First-principles data

Within optB88-vdW, NiMg2N2 [Fmmm, no. 69] is found to have an electronic density of states near the Fermi level (within about 0.4 eV) of 0.449 states/eV per atom and a largest atomic spin magnetic moment of 0.782 μB.
YC [Cmcm, no. 63] (constrained to the YB lattice) was studied in r2SCAN+SOC, where its softest optical mode frequency at q = 0 (negative if unstable) equals -620.8 cm-1.
Cu3RhMg4 [P4/mmm, no. 123] was studied in MS0 (remark: doubtful: it includes the strain energy of another functional's geometry), where its ΔE_f equals -0.2 eV per atom.
TlYGeCl6 [P312, no. 149] was studied in SevenNet-l3i5 (machine-learned potential), where its second-order elastic constant C44 equals 5.10 GPa, its Poisson's ratio from the Hill-averaged bulk and shear moduli equals 0.429, its longitudinal sound speed in the polycrystalline material equals 2.437 km s⁻¹, its polycrystalline shear wave velocity equals 0.859 km s⁻¹ and its Debye temperature from elastic wave velocities equals 90.87 K.
Ti2TaRe3 [P3m1] was studied in MACE-MPA-0 (machine-learned potential), where its bulk modulus B equals 267 GPa.
AlGaO2 [R-3m, no. 166] (under uniaxial strain of +2.4% in the [1-100] direction, other dimensions fixed) was studied in hybrid DFT (HSE06), where its softest optical mode frequency at q = 0 (negative if unstable) equals 115.0 cm-1.
ZrHfGe2O8 [I-4m2, no. 119] (under biaxial strain of +1.6% in the (100) plane) was studied in vdW-DF-cx, where its calculated lowest direct band-gap energy E_dir equals 4.190 eV.
Within r2SCAN+rVV10, Sn2Te3 [R-3m, no. 166] is found to have a softest optical mode frequency at q = 0 (negative if unstable) of 40.24 cm-1.
Within PET-OMat-S+D3(BJ) (machine-learned potential), GaIn4N5 [Imm2] is found to have a Debye temperature from elastic wave velocities of 413.4 K.
BaSI [Immm, no. 71] was studied in DFT (PBEsol), where its bulk modulus B equals 20 GPa.
V6GaSb [Pm-3] was studied in DFT (r2SCAN), where its mass per unit volume equals 7.278 g/cm³, its average nearest-neighbor distance ⟨d_NN⟩ equals 2.445 Å, its lattice parameter a equals 4.841 Å and its average distance from the Ga site to its 12 nearest neighbors equals 2.692 Å.
MgLi2Cl4 [Cmmm, no. 65] was studied in DFT (PBEsol), where its cell volume per atom equals 19 Å3/atom.